non-crystalline Ga-Zn oxide of metal composition Ga:Zn = 2:1, O atom (bonded to 3 Ga at 1.80 to 2.00 Å), pristine structure from quench run 5 by HSE06 on r²SCAN geometries (remark: such values missed their lab check; a learned potential made the glass) -> oxygen-17 quadrupolar coupling C_Q 5.28 MHz